Q: What does harmonic transition-state theory on RPBE//rev-vdW-DF2 give for the decomposition of surface-bound SiH₂I₂ to surface-bound SiH₂I and I on Si-terminated IrSi(011) (b < a < c) bearing an Si precoverage of 7.6 per nm² (1.57 nm² cell) (remark: DFT didn't follow the whole path; the reactant is unbound in this method, so this means little)?
A: The log10(kf/s⁻¹) at 200 °C is 9.8, the log10(kf/s⁻¹) at 300 °C is 10.2 and the log10(kf/s⁻¹) at 400 °C is 10.5.

Q: What does DD-PBE0 on HSE06 geometries give for Hf on Si's site next to Hf on Si's site in alpha-quartz SiO2 (space group P3221) (charge -1, spin 1/2, about C1 symmetry, nucleus: Hf with 4 O at 1.93 to 1.96 Å, part of the defect, 3.04 Å from the atom with the most spin)?
A: The spin density integrated over the atom's Voronoi cell is 0.250 electrons.